First-principles data

With r2SCAN, we obtain for the point defect Rh_Ir in A15 Mo₃Ir (substituted fraction x = 1/8) a lattice constant a of 4.966 Å, a mean dopant–neighbour distance over the 12 closest atoms of 2.775 Å and a volume change per atom of -0.093 %.
Calculations on the (001) surface of NpAs (Fm-3m) (14.3 Å film) with r2SCAN (remark: doubtful: the cell isn't fully relaxed) yield a calculated bandgap energy of 0.00 eV.
Calculations on a (100)-oriented monoclinic Sc₅SeS₅ surface (C2/m, monoclinic) (5.5 Å thick film) with r2SCAN+SOC yield a calculated bandgap energy of 0.00 eV.
Calculations on rhombohedral GeSb₂Se₄ (R3m, rhombohedral) with HSE06 yield a calculated largest eigenvalue gap in the neighborhood of the Fermi level of 0.481 eV and a calculated occupied-unoccupied gap of 0.481 eV.
Calculations on a (112̄0)-oriented hexagonal ZnMoN₂ surface (P6₃mc, hexagonal) (7.2 Å thick film) with PET-OMat-S (machine-learned potential) yield a surface formation energy of 2.14 J m⁻².
With r2SCAN, we obtain for Ir4CuAuZn6 (C2/m) a N(E) within ~0.4 eV of EF of 0.221 states/eV per atom, a Hill-averaged shear modulus GH of 77.91 GPa, a VRH-averaged elastic modulus E of 206.2 GPa, an Ir₂AuZn₃–Ir₂CuZn₃ mixing energy (Cmmm endmembers as reference) of 3.680 meV/atom, a VRH Poisson's ratio of 0.324 and an isotropic aggregate VP of 4.560 km/s.
With HSE06, we obtain for Cr substituting for Fe in LiLa2FeO6 (R-3) (1 in 4) (remark: not the ground state) a calculated largest eigenvalue gap in the neighborhood of the Fermi level of 2.387 eV, a calculated occupied-unoccupied gap of 2.387 eV, a total magnetic moment per cell of 10 μ_B and a largest on-site spin moment of 2.715 μ_B.
Calculations on the point defect Hf_Ti in rhombohedral Ti₂Co₃Ni (R3̄m, rhombohedral) (substituted fraction x = 1/8) with HSE12 (remark: doubtful: the cells may be in different spin or electronic states, so their differences needn't come from the stated change) yield a N(E) within ~0.4 eV of EF of 0.418 states/eV per atom.